Calculated properties

PET-MAD-S 1.6+D3(BJ) (machine-learned potential) predicts that Na2PtI4Br2 (P-1) has a formation energy of -1.06 eV/atom. OFR2 gives Hg3Cd3S4Te2 (P3m1) a formation energy of -0.39 eV/atom. DFT (PBEsol) predicts that intermetallic Zr5Ag (P4/mmm) has a formation energy of -0.05 eV/atom. DFT (LDA) gives Li4CaSb2 (lithium calcium antimonide) (R-3m) a formation energy of -0.82 eV/atom. DFT (PBEsol) predicts that intermetallic ScMgLa2 (Pmm2) has a formation energy of 0.04 eV/atom. DFT (r2SCAN) predicts that intermetallic TiIrMgAl (F-43m) has a formation energy of -0.73 eV/atom. hybrid DFT (HSE06) predicts that TaTi3Si4 (tantalum titanium silicide) (Pm) has a formation energy of -0.76 eV/atom. PET-OMat-S (machine-learned potential) predicts that Sc4Ga3N7 (scandium gallium nitride) (R3m) has a formation energy of -1.12 eV/atom. DFT (r2SCAN) gives VTaP2 (vanadium tantalum phosphide) (Pmc2_1) a formation energy of -0.86 eV/atom. DFT (r2SCAN) predicts that Mg2ZnCo2O5 (magnesium zinc cobalt oxide) (Imm2) has a formation energy of -1.88 eV/atom. PET-MAD-S 1.6+D3(BJ) (machine-learned potential) gives Ca3SeC3 (P-6m2) a formation energy of -0.85 eV/atom. vdW-DF-C09 predicts that ZnCs2GeTe4 (I-42m) has a formation energy of -0.66 eV/atom. vdW-DF3-opt2 gives MoTiSSe3 (P3m1) a formation energy of -0.94 eV/atom. MS-B86bl predicts that Y3LuCo4 (Cm) (remark: doubtful: it includes the strain energy of another functional's geometry) has a formation energy of -0.12 eV/atom. TM predicts that intermetallic Sc3FeRh2 (P4/mmm) has a formation energy of -0.63 eV/atom. DFT (r2SCAN) predicts that Pb2HgICl3 (Cm) has a formation energy of -1.02 eV/atom.